Computed values

compound & system & theory & remark & result \\
\hline
amorphous SiO2 with 4.1 OH per 100 Å² of surface & reaction [C4H10O2Si]H* + RuO4 → [C4H10O2Si]ORuO2(OH)* at a full inhibitor layer of butyltrihydroxysilane (bound by Si(nBu)(OH)3 + H* → SiC4H11O2* + H2O; 2.8 per nm²), at a gas pressure of 10 Pa, in a 1.45 nm² simulation cell & transition-state theory on optB88-vdW//r²SCAN+rVV10 & not checked against measurements; one patch of a glass that a learned potential made; the product can fall back, so it assumes a further step that takes 1 s; the slab has a lower form; with estimated vibrations & log10 of the net rate per site in s⁻¹, ignoring competing reactions (150 °C) -6.4; log10 of the net rate per site in s⁻¹, ignoring competing reactions (250 °C) -5.9; log10 of the net rate per site in s⁻¹, ignoring competing reactions (350 °C) -6.8 \\
SiClF adsorbed on Si-terminated hexagonal MoSi2(10-11) & - & rev-vdW-DF2 & some starts fell apart, so it may be short-lived & net Bader charge on the adsorbate -0.13 e; work function change on adsorption (one adsorbate per 1.07 nm²) 0.26 eV; highest harmonic wavenumber of the adsorbate 815 cm-1 \\
halite-type AlN with yttrium replacing 25% of the host cations & unstressed, disorder represented by a single Al36Y12N48 quasirandom cell & HSE06 on r²SCAN+rVV10 geometries & this method missed its lab check & computed band gap (counting any defect levels) 3.19 eV \\
I2 stacking fault on (0001) in a random wurtzite Ga0.25Al0.75N alloy & unsegregated & r²SCAN & this method missed its lab check & fault energy 141 mJ/m² \\
clean monoclinic ZrO2(-111) surface & etch step *ZrCl + *O + HCl(g) → *ZrCl-Cl + *O-H (HCl splitting its H-Cl bond; once the site has reacted with 1 HCl), 1.33 nm² surface cell & HSE06-D3(BJ)//r²SCAN+rVV10 & not checked against measurements; a barrierless path may exist; a higher saddle may lie on the way; no saddle was found & activation barrier (from the start of the path) 0.37 eV \\
low-density amorphous structure of InGaZnO4 at 5.53 grams per cubic centimetre & O atom (bonded to 1 In, 1 Ga and 1 Zn; 3.78 Å from the defect) at interstitial H (charge -1; as a hydroxyl; nearest metals Zn at 2.4 Å, Zn at 2.5 Å, Zn at 2.6 Å, In at 3.3 Å and Ga at 3.4 Å) & HSE06 on r²SCAN geometries & such values missed their lab check; a learned potential made the glass; it may ionize in a larger cell; metals trap two of the electrons, and in HSE06 such forms are almost never as stable as charge +1; includes a lasting rearrangement of the glass & quadrupole coupling C_Q of ¹⁷O 3.93 MHz \\
Zn in place of Al at the 180° domain wall on (21-30) in wurtzite AlN & an IDB* with a kink every 2½ cells, whose step moves those kinks, charge -1, one defect per 82 Å² of wall & LDA on r²SCAN+rVV10 geometries & not checked against measurements & barrier for the same area of wall without the defect 0.976 eV \\
B1 MgO with 6 substitutional Be on the Mg sublattice per 16-formula-unit supercell & most stable configuration found, fully relaxed, P1 symmetry, pseudocubic a ≤ b ≤ c & PBEsol on r²SCAN+rVV10 geometries & not checked against measurements; the rock-salt cell is probably only metastable; the rock-salt cell is far from its ideal form & mean Born effective charge of Be along a 1.85 e; mean Born effective charge of Be along b 1.83 e; mean Born effective charge of Be along c 1.76 e; mean Born effective charge of Mg along a 1.81 e; mean Born effective charge of Mg along b 1.82 e; mean Born effective charge of Mg along c 2.07 e \\